Computed values

[DFT-PBEsol] spinel Ge3N4 (remark: doubtful: it includes the strain energy of another functional's geometry): relative energy E_rel (reference: P31c structure) = 60.07 meV atom⁻¹
[DFT-PBEsol] N4Sn3 (I-43d): relative energy E_rel (reference: P31c structure) = 4.72 meV atom⁻¹
[PBE+D3(BJ)] willemite-II N4Si3 (remark: doubtful: it includes the strain energy of another functional's geometry): relative energy E_rel (reference: P31c structure) = 63.29 meV atom⁻¹